According to HISS + one-dimensional multiphonon theory with HSE06 coupling, a vacancy of Hf in monoclinic HfO2 (P21/c) (net spin 1 μB at charge -3 and 0 μB at charge -4) (remark: one charge is never the lowest (negative U); the host also self-traps holes; from an extrapolated curve; other routes probably dominate; such values missed their lab check badly, and real capture can be far faster) has a direct nonradiative multiphonon hole capture cross section at T = 300 K, initial charge state -4 of 2.5e-16 cm².

According to HISS + one-dimensional multiphonon theory with HSE06 coupling, the Co(Si) defect in 4H-SiC (at the h site of Si, total magnetic moment 3 μ_B for q = 0 and 4 μ_B for q = -1, metastable configuration for q = 0) (remark: the spin is unsure; from an extrapolated curve; other routes probably dominate; such values missed their lab check badly, and real capture can be far faster) has a direct nonradiative multiphonon hole capture cross section at T = 300 K, initial charge state -1 of 8.2e-16 cm².

At the DD-r²SCAN + one-dimensional multiphonon theory with HSE06 coupling level, Mg(Si)–Hᵢ in low quartz (SiO₂) (μ_tot(q = +1) = 0 μB, μ_tot(q = 0) = 1 μB, q = +1 in a metastable atomic configuration) (remark: it has rearranged away from the named sites; a lower electronic state was found; one vibration describes it poorly; from an extrapolated curve; other routes probably dominate; such values missed their lab check badly, and real capture can be far faster) shows a σ_n (direct multiphonon, 300 K, q = +1) of 2.8e-17 cm².

According to HISS + one-dimensional multiphonon theory with HSE06 coupling, the Mn(Si) defect in Si-I (total spin moment of 3 μB in the 0 charge state and 4 μB in the -1 charge state) (remark: may be a broken-symmetry spin state; the carrier changes its orbital on the way; from an extrapolated curve; other routes probably dominate; such values missed their lab check badly, and real capture can be far faster) has a σ_n (direct multiphonon, 300 K, q = 0) of 2.1e-24 cm².

At the HISS + one-dimensional multiphonon theory with HSE06 coupling level, the Ru(Ga) defect in hexagonal GaN (μ_tot(q = 0) = 3 μB, μ_tot(q = -1) = 4 μB, q = 0 in a metastable atomic configuration) (remark: a lower electronic state was found; the spin is unsure; from an extrapolated curve; other routes probably dominate; such values missed their lab check badly, and real capture can be far faster) shows a direct nonradiative multiphonon hole capture cross section at T = 300 K, initial charge state -1 of 1.3e-24 cm².

At the DD-r²SCAN + one-dimensional multiphonon theory with HSE06 coupling level, the As(N) defect in beta-Si₃N₄ (N sublattice position coordinated by 3 Si atoms, mean separation 1.74 Å, total spin magnetization 0 μB (charge state -2), 1 μB (charge state -3)) (remark: it has rearranged away from the named sites; one charge is never the lowest (negative U); the repulsion is overstated; such values missed their lab check badly, and real capture can be far faster) shows a σ_n (direct multiphonon, 300 K, q = -2) of 3.5e-20 cm².

According to HSE06 + one-dimensional multiphonon theory, the N(O) defect in InGaZnO₄ (P2/m) (cation-ordered cell, O site with 2 Ga + 2 Zn neighbours and average bond length 2.03 Å, M = 1 μB at charge 0, M = 0 μB at charge -1) (remark: such values missed their lab check badly, and real capture can be far faster) has a σ_n (direct multiphonon, 300 K, q = 0) of 9.2e-16 cm², a σ_n (direct multiphonon, 150 K, q = 0) of 1.2e-15 cm², a σ_n (direct multiphonon, 450 K, q = 0) of 7.5e-16 cm², an electron capture coefficient C_n at 300 K by direct multiphonon capture, initial charge state 0 of 2.1e-08 cm³/s and a thermal activation energy of σ_n near 300 K, electron capture at q = 0 of -0.01 eV.